1. Ca₈PtIn₂ (space group C2/m, monoclinic): r2SCAN+SOC N(E) within ~0.4 eV of E_F 0.671 states/eV per atom
2. Si2GeSn (space group R3m), neutral Ge vacancy (site 1 of 2), 32-atom cell: GGA-PBEsol N(E) within ~0.4 eV of E_F 0.179 states/eV per atom
3. GdCuGe (space group P6₃/mmc, hexagonal): r²SCAN N(E) within ~0.4 eV of E_F 0.291 states/eV per atom, DOS spin polarization near E_F 45.52 %, maximum local spin moment 6.818 μB
4. Mg3La4Ge (space group P4/mmm): GGA-PBEsol N(E) within ~0.4 eV of E_F 0.948 states/eV per atom
5. Fe₃Co₂Ni₅ (space group P3m1, trigonal), Cu_Ni defect (site 5 of 5), doped with 20% copper: GGA-PBEsol N(E) within ~0.4 eV of E_F 1.238 states/eV per atom, DOS spin polarization near E_F -33.68 %, M_tot per cell 12.56 μB, maximum local spin moment 2.334 μB
6. IrAl₃ (space group P6₃/mmc, hexagonal), Hg_Al defect (3-fold site), doped with 4.17% mercury: GGA-PBEsol N(E) within ~0.4 eV of E_F 0.220 states/eV per atom
7. RhPdCu6 (space group P4/mmm): HSE N(E) within ~0.4 eV of E_F 0.362 states/eV per atom
8. gamma-Nb₄N₃, Pb_Nb defect (5-fold site), 1 in every 20 substituted: r²SCAN N(E) within ~0.4 eV of E_F 0.390 states/eV per atom
9. La₃NiCu₃ (space group P1̄, triclinic), Pt_Cu defect (next to 2 Cu), 1 in every 12 substituted: HSEsol N(E) within ~0.4 eV of E_F 0.553 states/eV per atom
10. IrRh4Al5 (space group P4/mmm), neutral Al-on-Ir antisite, 40-atom cell: BEEF-vdW N(E) within ~0.4 eV of E_F 0.356 states/eV per atom
11. LaN₂ (space group I4/mmm, tetragonal), C_N defect, doped with 6.25% carbon: HSE N(E) within ~0.4 eV of E_F 0.418 states/eV per atom
12. Pd₂F₅ (space group P1̄, triclinic), V_F× defect (site 3 of 5), 28-site supercell: r²SCAN N(E) within ~0.4 eV of E_F 0.451 states/eV per atom
13. In₂PAs (space group P4/mmm, tetragonal): r²SCAN N(E) within ~0.4 eV of E_F 0.497 states/eV per atom
14. RuPt₁₂Pd₃ (space group P4/mmm, tetragonal), Ga_Pt defect (site 3 of 5), 1 in every 24 substituted: r²SCAN N(E) within ~0.4 eV of E_F 1.313 states/eV per atom
15. Ca₃Pd₂ (space group P4/mbm, tetragonal), V_Pd× defect, 30-site supercell: vdW-DF3-opt2 N(E) within ~0.4 eV of E_F 0.490 states/eV per atom
16. LaScGa6 (space group P4/mmm), Sn substituting for Ga (next to 8 Ga and 4 La), 1 in 24: GGA-PBEsol N(E) within ~0.4 eV of E_F 0.430 states/eV per atom